| compound | space group | method | net magnetic moment [μB per atom] |
|---|---|---|---|
| SrPtSi2As | I4mm | r2SCAN | 0.00 |